compound; symmetry; method; result
W₃Te₂Se₄; P-6m2; r2SCAN+rVV10; "average W Bader charge 1.02 e; average Te Bader charge -0.32 e; average Se Bader charge -0.60 e"
Y₃Ir₂; P-3m1; r2SCAN meta-GGA; "volume-specific absorption cross-section σ_abs/V of a small sphere in H₂O (400–700 nm) 16 μm²/μm³; volume-specific absorption cross-section σ_abs/V of a small sphere in H₂O (700–1350 nm) 8.1 μm²/μm³"
Gd₂GePo; R-3m; HSE06 hybrid DFT; calculated band gap Eg 0.00 eV
KEuP4O12; P21; r2SCAN meta-GGA; "energy above the convex hull 0.0 meV atom⁻¹; energy of cohesion 5.37 eV/atom; calculated density 3.47 g/cm^3"
Pb₈Te; I4/mmm; r2SCAN meta-GGA; "ε″ (interband, 3 eV) 15; ε″ (interband, 5 eV) 2.5"
RbPaN2; R-3m; r2SCAN meta-GGA; "ab-plane effective electron mass 1.9 m_0; effective electron mass in the c direction 1.2 m_0"
Mg₃Zn₈In; P3m1; r2SCAN meta-GGA; "CIE L* 93; redness (a*) -1; CIE 1976 b* coordinate -1; C*ab 1"
Zr₁₂CuIn₃; P4/mmm; r2SCAN meta-GGA; "shear modulus G 45.5 GPa; E 118 GPa; Poisson's ratio 0.30; calculated density 7.19 g/cm^3; modulus of hydrostatic compression 99.6 GPa; elastic anisotropy index Aᵁ 0.49"
MgPd2Sb2; Pmmn; r2SCAN meta-GGA; "average Mg Bader charge 1.61 e; average Pd Bader charge -0.83 e; average Sb Bader charge 0.02 e"
Y₃BiO₃; C2/m; r2SCAN meta-GGA; average volume per atom 18.8 Å^3/atom
Y₂AgIn; P4/mmm; r2SCAN meta-GGA; "shear modulus G 32.0 GPa; E 82.8 GPa; Poisson's ratio 0.29; calculated density 6.58 g/cm^3; modulus of hydrostatic compression 67.0 GPa; elastic anisotropy index Aᵁ 0.56"
Nb₂OF₈; P2/c; r2SCAN+rVV10; bulk modulus 16 GPa
Y₆Ru₂Cu; Immm; r2SCAN meta-GGA; "average Y Bader charge 1.14 e; average Ru Bader charge -2.43 e; average Cu Bader charge -1.96 e"
Cs₃Pu₂HfTe₆; C2/m; r2SCAN+rVV10; ΔHf -1.34 eV/atom
Nb₂NiS₆; C2/m; r2SCAN+rVV10; "C11 40.4 GPa; C12 13.7 GPa; C13 20.0 GPa; C22 192 GPa; C23 30.5 GPa; C33 177 GPa"
MgZr₆O₁₂; R-3; r2SCAN meta-GGA; ΔHf -3.51 eV/atom